* gas-phase dissociative electron attachment e⁻ + GaH(OMe) → GaH + OCH3⁻: r²SCAN-D4//ωB97X-D3(BJ) (remark: not checked against measurements) reaction threshold energy from thermochemistry at 0 K 1.02 eV